First-principles data

* amorphous InGaZnO4, O atom (of a hydroxyl; neighbours Ga at 1.95 Å (which has 4 O), In at 2.31 Å (5 O), In at 2.37 Å (5 O); H at 0.983 Å; 0.98 Å from the defect) at interstitial H (charge +1; as a hydroxyl; nearest metals Ga at 2.4 Å, Ga at 2.6 Å, In at 2.7 Å, In at 2.8 Å and In at 2.8 Å), broadened by 1 eV, energy scale aligned to the experimental peak of ZnO: r2SCAN with half a core hole (remark: not checked against measurements; a learned potential made the glass) O K-edge absorption intensity at the top of peak 1 of 2 (as a cross section) 1.73 Mb, O K-edge XANES peak height (absolute cross section, 2nd of 2 peaks) 0.52 Mb